{"compound": "orthorhombic CoRhAl intermetallic", "space_group": "No. 47", "method": "SevenNet-0 (machine-learned potential)", "G_Hill [GPa]": 34.47, "Hill-averaged Young's modulus [GPa]": 95.36, "Voigt-Reuss-Hill Poisson ratio ν_VRH": 0.383, "polycrystalline longitudinal sound velocity [km s⁻¹]": 5.298, "polycrystalline shear wave velocity [km s⁻¹]": 2.307, "elastic-constant Debye temperature TD [K]": 307.0}
{"compound": "rhombohedral zinc tin hafnium oxide Zn2SnHfO6", "space_group": "No. 146", "method": "MACE-MPA-0 (machine-learned potential)", "G_Hill [GPa]": 78.87, "Hill-averaged Young's modulus [GPa]": 197.2, "stiffness matrix element C11 [GPa]": 277.3, "stiffness matrix element C12 [GPa]": 107.6, "stiffness matrix element C13 [GPa]": 70.54, "stiffness matrix element C33 [GPa]": 174.1}
{"compound": "In2AsSb", "space_group": "P-4m2", "method": "GGA-PBE", "remark": "doubtful", "G_Hill [GPa]": 18.68, "Hill-averaged Young's modulus [GPa]": 48.81, "stiffness matrix element C11 [GPa]": 66.06, "stiffness matrix element C12 [GPa]": 28.51, "stiffness matrix element C13 [GPa]": 32.10, "stiffness matrix element C33 [GPa]": 60.85}
{"compound": "monoclinic indium gallium phosphide In3GaP4", "space_group": "No. 8", "method": "PET-MAD-S 1.6 (machine-learned potential)", "G_Hill [GPa]": 34.58, "Hill-averaged Young's modulus [GPa]": 88.60, "Voigt-Reuss-Hill Poisson ratio ν_VRH": 0.281, "Vickers hardness (empirical model) [GPa]": 5.221, "polycrystalline longitudinal sound velocity [km s⁻¹]": 4.968, "polycrystalline shear wave velocity [km s⁻¹]": 2.741}
{"compound": "Ru4Mo3", "space_group": "R-3m", "method": "PET-OMat-S (machine-learned potential)", "G_Hill [GPa]": 105.1, "Hill-averaged Young's modulus [GPa]": 278.5, "stiffness matrix element C11 [GPa]": 426.2, "stiffness matrix element C12 [GPa]": 202.8, "stiffness matrix element C13 [GPa]": 163.0, "stiffness matrix element C33 [GPa]": 485.4}
{"compound": "hexagonal BaInBi intermetallic", "space_group": "No. 194", "method": "MACE-MPA-0 (machine-learned potential)", "G_Hill [GPa]": 3.40, "Hill-averaged Young's modulus [GPa]": 9.76, "stiffness matrix element C11 [GPa]": 33.03, "stiffness matrix element C12 [GPa]": 31.95, "stiffness matrix element C13 [GPa]": 21.36, "stiffness matrix element C33 [GPa]": 23.77}
{"compound": "cubic cesium sodium indium fluoride Cs2NaInF6", "space_group": "No. 225", "method": "PW91", "G_Hill [GPa]": 20.86, "Hill-averaged Young's modulus [GPa]": 52.90, "stiffness matrix element C11 [GPa]": 64.09, "stiffness matrix element C12 [GPa]": 24.89, "stiffness matrix element C44 [GPa]": 21.75}
{"compound": "monoclinic GePt4Si", "space_group": "No. 12", "method": "MACE-MPA-0 (machine-learned potential)", "remark": "doubtful", "G_Hill [GPa]": 32.99, "Hill-averaged Young's modulus [GPa]": 93.38, "Voigt-Reuss-Hill Poisson ratio ν_VRH": 0.415, "polycrystalline longitudinal sound velocity [km s⁻¹]": 3.887, "polycrystalline shear wave velocity [km s⁻¹]": 1.480, "elastic-constant Debye temperature TD [K]": 197.6}